Formula & Space group & Theory & ε′(633 nm) & Imaginary part of the dielectric constant at a wavelength of 633 nm \\
\hline
ullmannite-type PdSbSe & - & r²SCAN & 2.1 & 15 \\
MgPd2In6 & C2/m & r²SCAN & -20 & 25 \\
Ag$_7$Te$_2$S$_2$ & C2/m & r²SCAN & 7.2 & 5.7 \\
Zr$_4$AsN$_3$ & P6$_3$/mmc & r²SCAN & -15 & 20 \\
TaNb$_4$Cu$_4$Si$_4$ & I4/m & r²SCAN & 3.5 & 21 \\
LiTbGe & P$\bar{6}$2m & r²SCAN & 11 & 22 \\
SrCu12 & I4/mmm & r²SCAN & -10 & 11 \\
La$_2$Pt$_4$Sn$_3$Sb & P$\bar{4}$m2 & r²SCAN & -3.8 & 17 \\